At the MACE-MPA-0 (machine-learned potential) level, Cu-site Mn in AlCu in P63/mmc, No. 194 (1 out of 18) shows a substitution energy E_sub of -0.17 eV.

According to PET-OMat-S (machine-learned potential), Te-site In in vacancy-ordered double perovskite Cs2TeCl6 in Fm-3m, No. 225 (1 out of 4) has a substitution energy E_sub of -1.31 eV.

At the PBE+D3(BJ) level, S-site As (site 2 of 3) in Hf4S7Se in P3m1, No. 156 (1 out of 21) shows a substitution energy E_sub of 2.89 eV.

According to PET-OMAD-S+D3(BJ) (machine-learned potential), As substituting for Te (site 3 of 9) in Bi2Sb4Te9 in P1 (1 in 18) has a substitution energy E_sub of 0.62 eV.

At the MACE-MPA-0 (machine-learned potential) level, Rh-site Pt in YRh2Si2 in I4/mmm, No. 139 (1 out of 10) shows a substitution energy E_sub of 0.19 eV.

According to rev-vdW-DF2, Li substituting for Sn in SnPb3Te4 in R3m (1 in 4) (remark: doubtful: it includes the strain energy of another functional's geometry) has a substitution energy E_sub of -0.41 eV.

According to LDA, In-site Hg in InGaAl2P4 in Pm, No. 6 (1 out of 4) (remark: doubtful: it includes the strain energy of another functional's geometry) has a substitution energy E_sub of 1.37 eV.

According to GGA-PBEsol, Ta substituting for Hf in HfZrO4 in P-4m2 (1 in 4) (remark: doubtful) has a substitution energy E_sub of 3.69 eV.

At the GGA-PBEsol level, Pt-site Co (next to 1 Al, 3 P and 4 Ti) in Ti2Pt2AlP in R3m, No. 160 (1 out of 8) shows a substitution energy E_sub of 0.57 eV.

At the SevenNet-l3i5 (machine-learned potential) level, In-site Sn (site 2 of 5) in In5AlAs6 in P1, No. 1 (1 out of 10) shows a substitution energy E_sub of 0.58 eV.

At the GGA-PBE level, Cd-site Al (site 2 of 4) in Cd4SeTe3 in Pm, No. 6 (1 out of 16) (remark: doubtful: it includes the strain energy of another functional's geometry) shows a substitution energy E_sub of 0.63 eV.

At the r²SCAN+D4 level, C substituting for N (next to 2 Al and 2 Ga) in GaAl2N3 in P2 (1 in 12) (remark: doubtful: it includes the strain energy of another functional's geometry) shows a substitution energy E_sub of 4.50 eV.